Simulation summary

MoOCl₃* → MoCl₃* + O* on the Mo/Si-terminated (110) surface of tetragonal MoSi₂ by rev-vdW-DF2 (remark: this method puts whole depositions too far uphill) → reaction energy relative to isolated adsorbed species, without coadsorbate interactions 0.34 eV
gaseous CH3Cl by PBE0-D3(BJ) → μ 1.90 D, HOMO level -8.47 eV, computed ΔE_HOMO-LUMO 8.24 eV, zero-point energy (ZPE) 99.3 kJ mol⁻¹, absolute entropy at 298 K and standard pressure 234 J/(mol K)
clean (-111)-oriented slab of monoclinic HfO₂, etch step SOCl2(g) → Cl (on 1 Hf) + SOCl (on 2 Hf and 1 O) (SOCl2 breaking its S-Cl bond), 1.31 nm² cell by r2SCAN+rVV10 → reaction ZPE change, ΔZPE_rxn (product minus separated reactants) 0.04 eV
hydroxylated β-Ga₂O₃(010) surface (5.8 terminal OH nm⁻², 5.8 bridging OH nm⁻²), reaction OH* + EtSH → SEt* + H2O (surface group's replacement), 1.37 nm² cell by transition-state theory on ωB97M-V//r2SCAN+rVV10 (remark: not checked against measurements; the products lie above the transition state) → log₁₀ of the rate of crossing the barrier from the gas, per free site, in s⁻¹, at p = 1 Torr and T = 100 °C 3.3, log₁₀ of the rate of crossing the barrier from the gas, per free site, in s⁻¹, at p = 1 Torr and T = 200 °C 2.7, log₁₀ of the rate of crossing the barrier from the gas, per free site, in s⁻¹, at p = 1 Torr and T = 300 °C 2.3, log₁₀ of the rate of crossing the barrier from the gas, per free site, in s⁻¹, at p = 1 Torr and T = 400 °C 2.1, log10(k/s⁻¹) from the adsorbed state at 100 °C 6.9, log10(k/s⁻¹) from the adsorbed state at 200 °C 8.2
magnesium oxide (Fm-3m), Geᵢ center, in the lowest form on its migration path by r²SCAN (remark: not checked against measurements) → lowest of the three principal elastic dipole components, charge +2, Fermi level pinned to the VBM (positive = lattice dilation) 27.7 eV, intermediate principal value of the force dipole tensor (elastic dipole, positive for dilation of the crystal) in the +2 charge state, EF at the valence band top 27.7 eV, largest elastic dipole eigenvalue at charge +2, Fermi energy at the valence-band maximum (positive if the lattice expands) 40.0 eV
amorphous InGaZnO₄ cooled from the melt at 270 K/ps, In atom (neighbours O at 2.09, 2.12, 2.12, 2.22, 2.22 and 2.34 Å; nearest metal Ga at 3.13 Å; 4.75 Å from the defect) at an O vacancy (charge +1; the missing O was bonded to 1 In, 1 Ga and 1 Zn; nearest metals Zn at 1.7 Å, Ga at 2.1 Å, In at 2.5 Å, Ga at 3.2 Å and Ga at 3.5 Å) by HSE06 on r2SCAN geometries (remark: a learned potential made the glass; this form is never the stable one in HSE06) → s-projected atomic spin population (PAW sphere) 0.002 electrons, p-orbital spin population in the atom's PAW sphere 0.002 electrons, d component of the site-projected spin magnetisation (PAW sphere) 0.001 electrons
clean W(110), Ti atom (in C6H18N3Ti; bonded to 3 N, and to 2 W of the surface) of the adsorbed product of the step Ti(NMe2)4 → Ti(NMe2)3* + NMe2*, coverage 0.88 per nm² by RPBE ΔSCF on r2SCAN+rVV10 geometries (remark: its lab check passed, but had no case like this; its calibration, in a metal, may not carry over; the product may have lower forms; less sure for a transition metal in a compound) → titanium 2p3/2 electron binding energy below the Fermi level after calibration against a single experimental peak 454.27 eV
OH/Si(100)-(2×1) with NH₂ and H on opposite ends of each dimer and every NH₂ on the same side of the row, coverage 0.85 per nm², intact by r2SCAN+rVV10 (remark: a bond of the surface opens) → E_def,surf 2.04 eV, adsorbate contribution to the deformation energy 0.01 eV, adsorbate-surface interaction energy E_int at the adsorbed geometry -4.98 eV, nonlocal dispersion contribution to the adsorption energy -0.11 eV, change in zero-point energy upon adsorption 0.14 eV, highest harmonic wavenumber of the adsorbate 3055 cm⁻¹
substitutional La on the Hf site with a paired O vacancy at the 180° domain boundary on the (110) plane in polar Pca2₁ HfO₂, with the tetragonal pattern reversed and the polar layers in register, charge +1, defect at (0, 0, 0) and (0.25, -0.25, 0.25) of the non-polar parent's cell, 3-fold O site, one defect per 73 Å² of wall by LDA on r2SCAN+rVV10 geometries (remark: not checked against measurements; the wall slides freely from some places; uncorrected for its images' field, which can attract the wall) → binding energy of the defect to the domain wall, positive for attraction 1.048 eV
substitutional Ge on the Sn site in freestanding SnO monolayer by r2SCAN+rVV10 (remark: one charge is never the lowest in HSE06 (negative U); an unsure charge correction; such values missed their lab check) → transition level ε(2+/+) measured from the VBM 0.20 eV, transition level ε(2+/+) measured down from the CBM 3.22 eV, (+2/+1) charge transition level relative to the vacuum level -5.65 eV
gaseous FeF2, name: iron difluoride by B2GP-PLYP-D3(BJ)//ωB97X-D3(BJ) (remark: not checked against measurements; spin-contaminated) → EA_vert 1.18 eV, adiabatic EA 1.22 eV, vertical detachment energy of the anion 1.30 eV
amorphous In-Ga-Zn-O (In:Ga:Zn = 3:1:2), Zn atom (bonded to 4 O; 3.71 Å from the defect) at an O vacancy holding one H (charge -1; as H on metal; the missing O was bonded to 2 In and 2 Zn; nearest metals In at 1.3 Å, In at 1.7 Å, In at 2.8 Å, Zn at 3.8 Å and Ga at 3.8 Å) by HSE06 on r2SCAN geometries (remark: such values missed their lab check; a learned potential made the glass; metals trap two of the electrons, and in HSE06 such forms are almost never as stable as charge +1) → QCC C_Q for Zn-67 -30.8 MHz
gas-phase dissociative ionization e⁻ + InMe3(OH2) → InMe3⁺ + H2O + 2 e⁻ by r2SCAN-D4//ωB97X-D3(BJ) (remark: not checked against measurements) → 0 K thermochemical limit for the reaction 8.20 eV
amorphous In-Ga-Zn-O (In:Ga:Zn = 10:1:1), In atom (bonded to 5 O; 3.96 Å from the defect) at an O vacancy holding one H (charge +1; as H on metal; the missing O was bonded to 3 In; nearest metals In at 2.0 Å, In at 2.3 Å, In at 2.4 Å, In at 3.1 Å and In at 3.6 Å) by LAK on r2SCAN geometries (remark: such values missed their lab check, which had only other elements; a learned potential made the glass) → C_Q(¹¹⁵In) 99 MHz
TiF₄ adsorption complex on clean Co(0001), coverage 1.19 per nm², intact by rev-vdW-DF2 → shortest Ti_ads–Co_surf bond distance 2.37 Å
am-In₂O₃, O atom (bonded to 4 In; 3.11 Å from the defect) at an O vacancy (charge +2; the missing O was bonded to 3 In; nearest metals In at 2.1 Å, In at 2.1 Å, In at 2.3 Å, In at 3.5 Å and In at 3.6 Å) by LAK on r2SCAN geometries (remark: such values missed their lab check; a learned potential made the glass; includes a lasting rearrangement of the glass; the sign means little, as η is near 1) → nuclear quadrupole coupling constant C_Q of ¹⁷O -1.69 MHz
Cu adatom on Al/Cu-terminated D513 Cu2Al3(10-10), ideal cut, lowest-energy termination by PBEsol + transition-state theory with r2SCAN vibrations (remark: the same calculation in r2SCAN missed its lab check on pure metals' adatoms; its lowest form is Cu on Al's site plus Al adatom; a lower form of the defect may exist; this ideal face wouldn't be stable in equilibrium) → lg D_defect (D in cm²/s, 300 °C, along [010]) -10.2, log10 surface mass diffusivity δD [cm³/s], stoichiometric crystal, [010] direction, 100 °C -26.5, log10 surface mass diffusivity δD [cm³/s], stoichiometric crystal, [010] direction, 300 °C -20.6, log10 surface mass diffusivity δD [cm³/s], stoichiometric crystal, [010] direction, 400 °C -19.0
a-SiO₂ (4.1 OH/nm²), WCl5 adsorbed on a full inhibitor layer of (dimethylamino)trimethylsilane (bound by SiMe3(NMe2) + H* → SiC3H9* + C2H7N; 2.8 per nm²), less one molecule per cell,, 1.45 nm² cell, gas at 10 Pa by transition-state theory on rev-vdW-DF2//r2SCAN+rVV10 (remark: not checked against measurements; one patch of a glass that a learned potential made; the slab has a lower form; with estimated vibrations) → log10(θ) at adsorption-desorption equilibrium for the intact molecule, 400 °C, reactions ignored -8.9
TaPd₂ (Immm), r2SCAN structure, axes a < b < c by HSE → G/A (ballistic) across (001) 0.497 ×10¹⁵ S/m², G/A (ballistic) across (100) 0.902 ×10¹⁵ S/m², G/A (ballistic) across (010) 0.880 ×10¹⁵ S/m², G/A (ballistic) across (110) 0.888 ×10¹⁵ S/m², G/A (ballistic) across (101) 0.887 ×10¹⁵ S/m², G/A (ballistic) across (011) 0.830 ×10¹⁵ S/m²
reaction AlH(Cp)* → AlH* + (Cp)* on Al/Co-terminated CoAl(110) by harmonic transition-state theory on RPBE//rev-vdW-DF2 → log10(kf/s⁻¹) at 200 °C 6.6, log10(kf/s⁻¹) at 300 °C 7.8, log10(kf/s⁻¹) at 400 °C 8.6, log₁₀(k_−1/s⁻¹), reverse step, per site with θ = 1 for each reacting adsorbate, T = 300 °C 7.6
wurtzite gallium nitride (P6₃mc), F_N center, net spin 0 μB at charge +2 and 1 μB at charge +1 by HISS (remark: one charge is never the lowest (negative U); such values missed their lab check) → Franck-Condon photoionization energy for electron release from charge +1 2.05 eV, vertical optical emission energy, defect to valence band, charge +1 before capture 2.01 eV
rhodium aluminide (Pm-3m), interstitial boron (Bᵢ) diffusion, under 1 bar each of B2H6 and H2, as if the solution stayed dilute and no compound formed by r2SCAN+rVV10 + harmonic transition-state theory on rescaled r2SCAN geometries and vibrations (remark: not checked against measurements) → log₁₀[Φ/(atoms m⁻¹ s⁻¹)] at 100 °C -35.1, log₁₀[Φ/(atoms m⁻¹ s⁻¹)] at 400 °C -7.1, log₁₀[Φ/(atoms m⁻¹ s⁻¹)] at 800 °C 6.0
a-InZnO (In:Zn = 1:2), In atom (bonded to 5 O; to 6 O without the defect; 4.00 Å from the defect) at interstitial H (charge -1; as H on metal; nearest metals Zn at 1.6 Å, Zn at 1.8 Å, Zn at 2.3 Å, Zn at 3.1 Å and In at 3.3 Å) by LAK on r2SCAN geometries (remark: such values missed their lab check, which had only other elements; a learned potential made the glass; usually not the lowest form at this charge; includes a lasting rearrangement of the glass) → C_Q(¹¹⁵In) 172 MHz
amorphous In-Zn oxide (In:Zn = 1:5), O atom (of those within 4 Å) whose 1s level changes most at an O vacancy holding one H (charge -1; with two electrons trapped on metals) by HSE06 ΔSCF on r2SCAN geometries (remark: not checked against measurements; a learned potential made the glass; without the cell's charged background, about 0.2 eV higher per unit of positive charge; most sites may ionize in a larger cell; most sites are probably less stable than at charge +1) → average O 1s binding energy shift of 5 sites with respect to the O average in the defect-free film -0.44 eV, O 1s core-level binding energy shift relative to the O average in the defect-free film (minimum over 5 sites) -0.82 eV, O 1s binding energy minus its mean over O atoms in the defect-free film, highest of 5 sites -0.13 eV
NiAl (Pm-3m), randomly placed Ni atoms on Al sites, 11.8 per 100 lattice sites, or 24% of the Al sites by GGA-PBEsol (remark: a cell changed shape, which a film might not allow) → closest Al···Al contact 2.66 Å, closest Al···Ni contact 2.36 Å, closest Ni···Ni contact 2.38 Å
dissociative electron capture by gaseous InCl₃(NH₃) to give InCl₂(NH₃)⁻ and atomic chlorine by CCSD(T)//ωB97X-D3(BJ) (remark: not checked against measurements) → 0 K thermochemical limit for the reaction 1.29 eV
clean Cu(111), reaction phenol → C6H5O* + H* (by C-H scission), 0.88 nm² cell, gas at 10 Pa by transition-state theory on r2SCAN+rVV10 (remark: this method missed its lab check on sticking probabilities; with estimated vibrations) → log10 of the pre-exponential factor for the reaction from the adsorbed state in s⁻¹ at 250 °C 12.1, log10 k_fwd (k_fwd in s⁻¹, adsorbed reactant) at 250 °C -0.3
H-covered Si0.25Ge0.75(001)-2×1, strained to the lattice of Si (−3.0%), reaction H* + H* → H2(g) (recombinative desorption) at the two atoms of one dimer (Si-H and Si-H), 2.36 nm² cell by transition-state theory on r2SCAN+rVV10 (remark: this method missed its lab check on barriers; one random arrangement of the alloy) → base-10 logarithm of the barrier-crossing rate constant in s⁻¹ at 300 °C -9.4, base-10 logarithm of the barrier-crossing rate constant in s⁻¹ at 400 °C -6.0, base-10 logarithm of the barrier-crossing rate constant in s⁻¹ at 500 °C -3.5
aqueous [CrF3(H2O)]⁻, square planar, quintet by B3LYP-D4/C-PCM with no outer waters → highest harmonic vibrational frequency 3828 cm⁻¹
a single W adatom on Mo(110) by transition-state theory on r2SCAN+rVV10 (remark: this method missed its lab check on barriers) → jump rate per path along the easiest diffusion direction at 25 °C 1.3 s⁻¹, jump rate per path along the easiest diffusion direction at 100 °C 360 s⁻¹, jump rate per path along the easiest diffusion direction at 250 °C 210000 s⁻¹, jump rate per path along the easiest diffusion direction at 400 °C 7e+06 s⁻¹
bare TiN(100), bis(cyclopentadienyl)ruthenium adsorbed on a full inhibitor layer of acetic acid (bound by AcOH → C2H3O2* + ½ H2; 5.6 per nm²), less one molecule per cell,, 1.78 nm² cell by rev-vdW-DF2//r2SCAN+rVV10 (remark: not checked against measurements) → adsorption energy for molecular (undissociated) adsorption, negative if favourable -0.92 eV
(110) facet of CoSi₂, Co/Si-terminated, with adsorbed SiCl, 1.21 nm² cell by optB88-vdW//rev-vdW-DF2 (remark: not checked against measurements) → mean formation energy per adsorbate at 0.8 per nm², referenced to SiH₄(g), HCl(g) and H₂(g) -1.58 eV, mean formation energy per adsorbate at 6.6 per nm², referenced to SiH₄(g), HCl(g) and H₂(g) -1.65 eV, mean formation energy per adsorbate at 7.4 per nm², referenced to SiH₄(g), HCl(g) and H₂(g) -1.62 eV, mean formation energy per adsorbate at 9.9 per nm², referenced to SiH₄(g), HCl(g) and H₂(g) -1.44 eV